Computed values

SiH4* → SiH3* + H* on Ru(0001) precovered with 1.3 hfac nm⁻², 1.59 nm² cell, hfac: hexafluoroacetylacetonate by harmonic transition-state theory on optB88-vdW//rev-vdW-DF2 (remark: the same calculation in rev-vdW-DF2 missed its lab check on clean surfaces' barriers; no saddle, as the path falls straight to the products; may be too fast, as any rise to the separated fragments isn't counted; a reactant or product has no intact minimum) -> log10 of the backward rate constant in s⁻¹ (300 °C, per site at unit coverages) 11.1
reaction RhO(MeCp)* → Rh(MeCp)* + O* on Rh(100) by harmonic transition-state theory on r²SCAN+rVV10//rev-vdW-DF2 (remark: the same calculation in rev-vdW-DF2 missed its lab check on barriers; a ligand is bound by another atom than usual; an adsorbate's ring lies on the surface, and has nearly left its metal) -> log10 of the backward rate constant in s⁻¹ (300 °C, per site at unit coverages) 6.9